Computed values

- TiHf₂Si₂ (P4/mbm): r²SCAN compression modulus 151 GPa